Computed values

We ran HSE06 hybrid DFT on a S_O-F_i pair in monoclinic HfO2 [P2_1/c] (charge 0, spin 1/2, on the O site with 3 Hf at a mean 2.08 Å, about C1 symmetry, nucleus: Hf with 7 O at 2.10 to 2.25 Å and 1 S at 2.55 Å, 2.55 Å from the atom with the most spin) (remark: this charge is never the stable one) and found that its local spin population from Voronoi analysis is -0.002 electrons and its integrated d spin density inside the atomic PAW sphere is -0.002 electrons.

When a Mn_Hf center in HfSiO4 [I4_1/amd] (charge -2, spin 5/2, about D2d symmetry, nucleus: Si with 4 O at 1.60 to 1.64 Å, 3.0 Å from the atom with the most spin, mean of 2 alike) is calculated with DD-PBE0 on HSE06 geometries, the local spin population from Voronoi analysis is 0.000 electrons.

When an Ag_i center in 4H-SiC (4H polytype, charge 0, spin 1/2, about Cs symmetry, nucleus: C with 4 Si at 1.79 to 1.91 Å, 1.79 Å from the atom with the most spin) is calculated with r2SCAN on HSE06 geometries (remark: this charge is never the stable one), the local spin population from Voronoi analysis is 0.039 electrons.

We ran HSE06 hybrid DFT on Cl on O's site next to Sr on Zr's site in monoclinic ZrO2 [P21/c] (charge -2, spin 1/2, on the O site with 3 Zr at a mean 2.09 Å, about C1 symmetry, nucleus: Cl with 2 Zr at 2.45 to 2.49 Å, 2 O at 2.60 to 2.68 Å and 1 Sr at 2.74 Å, part of the defect, 2.49 Å from the atom with the most spin) and found that its local spin population from Voronoi analysis is 0.013 electrons, its integrated p spin density inside the atomic PAW sphere is -0.002 electrons and its integrated d spin density inside the atomic PAW sphere is 0.003 electrons.

When an In_Si-Cr_i pair in c-Si (charge +1, spin 2, about Cs symmetry, nucleus: Si with 4 Si at 2.33 to 2.41 Å and 1 Cr at 2.56 Å, 2.56 Å from the atom with the most spin) is calculated with DD-PBE0 on HSE06 geometries, the local spin population from Voronoi analysis is 0.065 electrons.

We ran DD-PBE0 on HSE06 geometries on a Cr_Hf center in ordered Hf0.5Zr0.5O2 [Pc] (polar orthorhombic phase, Hf and Zr in alternate (001) planes, charge -2, spin 2, about C1 symmetry, nucleus: Zr with 7 O at 2.05 to 2.24 Å, 3.39 Å from the atom with the most spin) and found that its local spin population from Voronoi analysis is 0.003 electrons.

When a Ga_As-Zn_Ga pair in zinc-blende GaAs [F-43m] (charge 0, spin 1/2, about Cs symmetry, nucleus: Ga with 4 As at 2.45 to 2.46 Å, 6.16 Å from the atom with the most spin, mean of 2 alike) is calculated with HSE06 hybrid DFT (remark: probably depends on the cell's size), the local spin population from Voronoi analysis is 0.017 electrons, the Ns↑ − Ns↓ in the atom's PAW sphere is 0.001 electrons, the integrated p spin density inside the atomic PAW sphere is 0.013 electrons and the integrated d spin density inside the atomic PAW sphere is 0.004 electrons.

When a V_Ga-H_i pair in 3C-GaP (charge -1, spin 1/2, about Cs symmetry, nucleus: P with 4 Ga at 2.36 to 2.38 Å, 3.82 Å from the atom with the most spin, mean of 2 alike) is calculated with r2SCAN on HSE06 geometries, the local spin population from Voronoi analysis is 0.045 electrons.

We ran r2SCAN on HSE06 geometries on Al on La's site next to a vacancy of O in hexagonal La2O3 [P-3m1] (charge +1, spin 1/2, on the O site with 6 La at a mean 2.73 Å, about Cs symmetry, nucleus: La with 7 O at 2.38 to 2.70 Å, 6.15 Å from the atom with the most spin) and found that its local spin population from Voronoi analysis is 0.001 electrons.

When a Ga_Ge-V_Ge pair in diamond-cubic Ge (at the measured lattice, charge 0, spin 1/2, about Cs symmetry, nucleus: Ga with 3 Ge at 2.42 to 2.43 Å, part of the defect, 3.98 Å from the atom with the most spin) is calculated with PBEsol on HSE06 geometries (remark: sensitive to the k-mesh), the local spin population from Voronoi analysis is 0.012 electrons.

We ran HSE06 hybrid DFT on a F_O-Zr_Y pair in cubic Y2O3 (charge -1, spin 1/2, on the Y site with 6 O at a mean 2.28 Å, about C1 symmetry, nucleus: Zr with 5 O at 2.07 to 2.44 Å, part of the defect, 3.94 Å from the atom with the most spin) and found that its local spin population from Voronoi analysis is 0.004 electrons and its integrated d spin density inside the atomic PAW sphere is 0.003 electrons.

When a Hf_Al-H_i pair in theta-Al2O3 (charge +1, spin 1/2, on the Al site with 6 O at a mean 1.93 Å, about Cs symmetry, nucleus: Hf with 6 O at 2.02 to 2.22 Å and 1 H at 2.48 Å, part of the defect, 2.48 Å from the atom with the most spin) is calculated with DD-PBE0 on HSE06 geometries (remark: this charge is never the stable one), the local spin population from Voronoi analysis is 0.184 electrons.